Simulation summary

Compound & Symmetry & System & Method & Remark & Substitution energy [eV] \\
\hline
tetragonal CdIn$_2$O$_4$ & I4$_1$/amd, no. 141 & palladium-on-indium substitution (PdIn), 1/8 substitution & HSE & doubtful: it includes the strain energy of another functional's geometry & 4.18 \\